First-principles data

silicon in Fd-3m, interstitial Si at the 30° Shockley partial, Burgers vector 1/6⟨112⟩, line along ⟨110⟩, glide plane (111), core structure: glide set, with its core atoms paired along the line, one defect per 15.4 Å of line by HSE06 on r²SCAN geometries (remark: not checked against measurements) → most stable charge state at the dislocation core with the Fermi level at mid-gap 0.00 e, equilibrium charge state q in the bulk for EF = E_VBM + Eg/2 2 e, +1/0 charge-state transition energy at the dislocation core, referenced to the bulk valence band edge 0.28 eV, ε(+2/+1) − E_VBM in the bulk 0.70 eV, ε(+1/0) − E_VBM in the bulk 0.76 eV, ε(0/-1) − E_VBM in the bulk 0.96 eV
single Ga atom on free-standing monolayer 1H-WSe2 with a V_WSe6 vacancy complex (one W and its six Se neighbours missing), at the relaxed adatom position by r²SCAN+rVV10 → Bader partial charge of gallium -0.04 e, distance of closest approach between Ga and W atoms 3.02 Å
amorphous InGaZnO4 (cooled at 270 K/ps), Zn atom (neighbours O at 1.93, 1.97 and 1.98 Å; nearest metal Ga at 2.93 Å; 1.94 Å from the defect) at an O vacancy (charge +1; the missing O was bonded to 1 In and 2 Zn; nearest metals Zn at 1.9 Å, Zn at 2.0 Å, In at 2.7 Å, Ga at 3.6 Å and Zn at 3.6 Å) by DFT (r2SCAN) (remark: not checked against measurements; a learned potential made the glass; the isotropic part lacks core polarization; this form is never the stable one in HSE06) → contact hyperfine coupling to the Zn-67 nucleus 254 MHz, smallest-magnitude principal value of the ⁶⁷Zn hyperfine tensor 245 MHz, intermediate-magnitude principal value of the ⁶⁷Zn hyperfine tensor 247 MHz, ⁶⁷Zn hyperfine principal value (largest in magnitude) 270 MHz
amorphous In-Ga-Zn oxide (In:Ga:Zn = 2:2:1), O atom (bonded to 2 Ga and 2 Zn; 2.81 Å from the defect) at interstitial H (charge -1; as a hydroxyl; nearest metals Zn at 2.4 Å, In at 2.7 Å, In at 2.8 Å, Ga at 2.9 Å and In at 3.1 Å) by DFT (r2SCAN) (remark: such values missed their lab check; a learned potential made the glass; metals trap two of the electrons, and in HSE06 such forms are almost never as stable as charge +1) → ¹⁷O quadrupole coupling C_Q (eQV_zz/h) 3.39 MHz, electric field gradient asymmetry parameter 0.74
HfSiO4 in I41/amd, interstitial H, in its lowest form at each charge by DFT (r2SCAN) (remark: not checked against measurements) → P_min (q = +1, EF at VBM), lowest principal value of the elastic dipole tensor Pij (P > 0 for expansion) -0.4 eV, intermediate principal value of the elastic dipole tensor (positive = expansive) for charge state +1, Fermi level at the VBM 2.4 eV, largest principal elastic dipole component, q = +1, Fermi level referenced to and set at the VBM (positive sign for lattice dilation) 5.9 eV
NH3-covered Al/Ir-terminated IrAl(110), supercell area of 1.02 nm² by optB88-vdW//rev-vdW-DF2 (remark: not checked against measurements) → E_ads per adsorbate at 1.0 nm⁻² (average, negative = bound) -0.95 eV, E_ads per adsorbate at 2.0 nm⁻² (average, negative = bound) -0.85 eV, E_ads per adsorbate at 2.9 nm⁻² (average, negative = bound) -0.76 eV, E_ads per adsorbate at 3.9 nm⁻² (average, negative = bound) -0.72 eV, E_ads per adsorbate at 4.9 nm⁻² (average, negative = bound) -0.62 eV, E_ads per adsorbate at 5.9 nm⁻² (average, negative = bound) -0.55 eV
intermediate in the gas-phase ligand-exchange reaction Ni(CH2CHCH2)2 + AlCl3 → Ni(CH2CHCH2)Cl + Al(CH2CHCH2)Cl2, singlet spin state, old bonds retained alongside the new by ωB97X-D3(BJ) → separation of the aluminum and carbon atoms between which the reaction forms a bond 1.98 Å, Al-C Mayer bond order (bond formed by the reaction) 0.94
Ir(111) surface with a 1/4 ML (2×2) oxygen overlayer in fcc hollow sites, C atom (bonded to H, 2 C and Ru, and to Ir of the surface) of intact adsorbed RuCp2, adsorbed at an areal density of 0.98/nm² by RPBE ΔSCF on r²SCAN+rVV10 geometries (remark: not checked against measurements; partly dissociated, with a bond stretched by over 18%) → binding-energy shift ΔEB of the C 1s level from that of C bound to H, 2 C and Ru in gaseous Cp2Ru after addition of the adsorbate-free surface's work function φ 0.51 eV
CH2 adsorbed on the clean TiN(100) surface, non-dissociative adsorption, θ = 0.86 nm⁻² by rev-vdW-DF2 → shortest C(adsorbate)-Ti(surface) bond length 2.17 Å
amorphous phase of In-Ga-Zn-O with 1:3:6 cation stoichiometry, Ga atom (bonded to 4 O; 3.72 Å from the defect) at an O vacancy holding two H (charge 0; as two H on metals; the missing O was bonded to 1 In, 1 Ga and 1 Zn; nearest metals Ga at 2.2 Å, Zn at 2.2 Å, In at 2.3 Å, Zn at 3.3 Å and Zn at 3.5 Å) by LAK on r²SCAN geometries (remark: such values missed their lab check; a learned potential made the glass) → ⁷¹Ga quadrupolar coupling constant C_Q -17.3 MHz
gas-phase reaction InH2(NEtMe) → InH2(NHMe) + C2H4 by CCSD(T)//PBE0-D3(BJ) (remark: not checked against measurements) → single-step barrier height in enthalpy at 298 K 274.2 kJ mol⁻¹
a-Si3N4 surface bearing 4.3 NH2 groups and 4.3 NH groups per nm², reaction C5H7O2* + H* → Hacac at a full inhibitor layer of acetylacetone (enol) (bound by Hacac + NH2* → C5H7O2* + NH3; 3.4 per nm²), surface cell area 1.16 nm² by transition-state theory on ωB97M-V//r²SCAN+rVV10 (remark: r2SCAN+rVV10 missed its lab check on layers' densities and losses; a higher saddle may lie on the way; from a constrained structure, not a true saddle; its edge-sharing tetrahedra may be unusually reactive; one patch of a glass that a learned potential made; the slab has a lower form; with estimated vibrations) → Ea(forward, 250 °C) in the Arrhenius rate law 4.50 eV, 250 °C rate constant in the forward direction, as log10(k/s⁻¹) -29.9
Zn-Si co-doped wurtzite Al0.67Sc0.33N with 8.33% Zn and 8.33% Si on the cation sites, σ = 0, single SQS configuration, Al24Sc16Si4Zn4N48 by hybrid DFT (HSE06) (remark: not checked against measurements) → unit-cell dimension a 3.258 Å, cell length c 5.022 Å
BHOC(CH3)(CHC(CH3)(O))(a) → BOC(CH3)(CHC(CH3)(O))(a) + H(a) on rhodium(211) by harmonic transition-state theory on optB88-vdW//rev-vdW-DF2 (remark: the same calculation in rev-vdW-DF2 missed its lab check on barriers) → log10 of the reverse rate constant in s⁻¹ at 300 °C, per site at unit coverages 6.4
bulk solid ZrF4 in C2/c, etch reaction ZrF4(s) + 3 iPrOH(g) → ZrF(OiPr)3(g) + 3 HF(g) by ωB97M-V//r²SCAN+rVV10 (remark: only r2SCAN+rVV10 has a lab check's verdict) → energy of the overall reaction per atom removed 3.79 eV
H atom loss from gaseous GaH(NH2) to form Ga(NH2) by B2GP-PLYP-D3(BJ)//ωB97X-D3(BJ) (remark: not checked against measurements) → bond dissociation energy at 0 K 1.24 eV
hydroxylated monoclinic HfO2(-111), with 2.3 terminal OH and 2.3 bridging OH per nm², O atom (in F4HMoO; bonded to H and Mo, and to Hf of the surface) of the adsorbed product of the step O-MoF5* + H2O → O-MoF4(OH)* + HF (earlier: MoF6 binds at O-H and loses F as HF), coverage 0.76 per nm² by HSE06 ΔSCF on r²SCAN+rVV10 geometries (remark: not checked against measurements; the product may have lower forms) → shift in O 1s core ionisation energy relative to oxygen attached to 2 H in H2O gas -2.16 eV
D022 Al3Hf, r2SCAN-relaxed structure by HSE06 + Boltzmann transport with a constant mean free path (remark: not checked against measurements) → Δρ⊥/ρ0 (orbital, averaged over three axes, Bλ = 100 T·nm) 0.56 %, Δρ⊥/ρ0 (orbital, averaged over three axes, Bλ = 1000 T·nm) 24 %, relative resistivity change from orbital motion in a longitudinal magnetic field, averaged over three axes at Bℓ = 100 T nm 0.23 %, relative resistivity change from orbital motion in a longitudinal magnetic field, averaged over three axes at Bℓ = 1000 T nm 9.0 %
threefold-coordinated Si atom with one dangling bond and three N neighbours, near the interface between Si3N4 and the polar faces of Al0.25Ga0.75N, 5.1 Å into the amorphous Si3N4 from interface 2, the N face, (000-1), of Al0.25Ga0.75N against Si3N4, total charge 0, reaction: Si• + HF → Si-F + H by r²SCAN+rVV10 (remark: one path at one site in one model; the start was held apart, and is no minimum; a higher saddle may be missing; more than one step, with one saddle converged; the path dips below its start; not checked against measurements) → Ea,fwd 0.13 eV
SiCl3CH2CHCH2* → CH2CHCH2* + SiCl3* on Co/Si-terminated CoSi2(110) by r²SCAN+rVV10//rev-vdW-DF2 (remark: the same calculation in rev-vdW-DF2 missed its lab check; only an estimate, as no saddle converged) → activation barrier relative to the adsorbed reactant 1.15 eV, transition-state energy referenced to the vapour-phase reactant -0.47 eV
the fourth transition state in the aqueous cleavage of the Si-N bond of SiF3-NHSiH3 (a cluster model of silicon nitride) by F⁻, 3 further explicit waters, etchant at 1 mol/L, associative path; at this point: Si-N breaks by B3LYP-D4/C-PCM → length of the Si–N bond to the leaving group 3.167 Å, magnitude of the imaginary frequency ν‡ 60 cm^-1
gallium arsenide, Sb(Ga), charge state +1, 1 unpaired electron, free-carrier scattering neglected by HSE06 (partly with r²SCAN force constants) + T-matrix and Boltzmann transport (remark: the same calculation in r2SCAN missed its lab check on dopants that give free carriers; the defect's scattering is probably a little low; leaves out scattering by the defect's spin or reorientation; from a small supercell, whose images affect the defect strongly) → defect concentration for a 10% reduction in lattice thermal conductivity at 300 K 2.8e+18 cm^-3, defect concentration for a 50% reduction in lattice thermal conductivity at 300 K 7.5e+19 cm^-3
ZrO2 in P42/nmc, Ge on Zr's site, in the growth that favours it most, with chemical potentials relative to the elements of -3.6 eV for Ge and -8.96 eV for Zr by r²SCAN with HSE06 band edges (remark: not checked against measurements) → formation energy (charge 0, Fermi level at VBM) 0.85 eV, formation energy (charge -1, Fermi level at VBM) 5.96 eV, formation energy (charge -2, Fermi level at VBM) 9.63 eV, defect formation energy E^f for a mid-gap Fermi level 0.85 eV
an 8-layer stack of WS2 in AbA BcB CaC AbA BcB CaC AbA BcB stacking, sites lettered from the bottom, anions in capitals by r²SCAN+rVV10 (remark: not checked against measurements) → layer-layer binding energy per vdW interface 22.47 meV Å⁻²
a-In-Zn-O (cation ratio In:Zn = 1:2), O atom (bonded to 1 In and 3 Zn; 2.64 Å from the defect) at interstitial H (charge +1; as a hydroxyl; nearest metals Zn at 2.5 Å, In at 2.5 Å, In at 2.7 Å, In at 2.7 Å and In at 2.8 Å) by DFT (r2SCAN) (remark: such values missed their lab check; a learned potential made the glass) → ¹⁷O quadrupole coupling C_Q (eQV_zz/h) -2.75 MHz, electric field gradient asymmetry parameter 0.61
aluminum arsenide, Mg(i), +2 charge state, 1 × 10²⁰ defects per cm³, excluding phonon scattering by free carriers by PBEsol (partly with r²SCAN force constants) + T-matrix and Boltzmann transport (remark: the same calculation in r2SCAN missed its lab check on dopants that give free carriers; the defect's scattering is probably a little low) → κ_lat at 300 K with defect-induced IFC changes alone (defect mass set to zero) 43.4 W/(m·K)
single Sn adatom on one-layer MoS2 by transition-state theory on r²SCAN+rVV10 (remark: this method missed its lab check on barriers; functionals disagree on its spin) → per-path rate constant for hopping in the lowest-barrier direction at 25 °C 1.6e+08 s⁻¹, per-path rate constant for hopping in the lowest-barrier direction at 100 °C 7.3e+08 s⁻¹, per-path rate constant for hopping in the lowest-barrier direction at 250 °C 4.1e+09 s⁻¹, per-path rate constant for hopping in the lowest-barrier direction at 400 °C 1.1e+10 s⁻¹
transition state of the gas-phase ligand exchange Ir(acac)(cod) + Si2H6 → IrH(cod) + CH3C(O)CHC(CH3)OSiH2SiH3, singlet path, step 2 of 2; acac: acetylacetonate, cod: 1,5-cyclooctadiene by ωB97X-D3(BJ) → d(Ir–O) for the bond broken by the reaction 2.18 Å, Mayer bond order of the reaction's scissile Ir–O bond 0.41, d(Si–H) for the bond broken by the reaction 2.78 Å, Mayer bond order of the reaction's scissile Si–H bond 0.00, separation of the iridium and hydrogen atoms between which the reaction forms a bond 1.62 Å, Ir-H Mayer bond order (bond formed by the reaction) 0.89
gas-phase fragmentation of BiOF⁺ to O⁺ and neutral BiF by ωB97M-V//ωB97X-D3(BJ) (remark: not checked against measurements) → dissociation energy D_0 7.42 eV
gas-phase ion-pair formation e⁻ + PdCp(NH2) → Pd(NH2)⁺ + Cp⁻ + e⁻ by ωB97M-V//ωB97X-D3(BJ) (remark: not checked against measurements) → thermochemical threshold Eth(0 K) 8.07 eV
In-As bond breaking by OH⁻(aq) in InAs modeled as an InCl2(H2O)-AsH2 cluster, 3 more waters included explicitly, 1 mol dm⁻³ etchant, proceeds by hydrolysis by ωB97M-V/C-PCM//B3LYP-D4 (remark: this method missed its lab check; includes the metal's uptake of water; the metal may hold too few waters) → ΔG of the reactant complex vs. separated reactants (25 °C) -59.4 kJ mol⁻¹, Gibbs energy of the first transition state relative to the separated reactants (3 H transfers, 25 °C) 57.6 kJ/mol, Gibbs energy of the reaction intermediate referenced to the infinitely separated reactants (bond still intact, nothing newly coordinated to the metal except water, 25 °C) 1.8 kJ mol⁻¹, ΔG(isolated reactants → transition state 2) for cleavage of the In–As bond at 25 °C -2.4 kJ mol⁻¹, ΔGPC relative to isolated reactants (T = 25 °C) -25.0 kJ mol⁻¹
transition state in the aqueous cleavage of the Ga-O bond of Ga(OH)2(H2O)-OGa(OH)2(H2O) (a cluster model of Ga2O3) by water (helped by NH3), 3 further explicit waters, etchant at 1 mol/L, hydrolysis; at this point: Ga-O breaks by ωB97M-V/SMD//B3LYP-D4 → Ga–O(leaving group) Wiberg bond index 0.15, partial charge on the central Ga from IAO population analysis 1.33 e, partial charge on the leaving oxygen from intrinsic atomic orbital analysis -0.87 e